First-principles data

sX-LDA run on Rb2VCl2Br4 (space group I4/mmm), spins up-up-down finished: net spin moment = 0.04 μB/atom
DFT (r2SCAN) run on HgMnSeTe (space group P3m1) finished: net spin moment = 1.25 μB/atom
DFT-LDA run on Pd4NiCoSn2 (space group Pmmm) finished: net spin moment = 0.15 μB/atom
DFT (PBEsol) run on Mn3Co4Ga (space group I4/mmm) finished: net spin moment = 1.50 μB/atom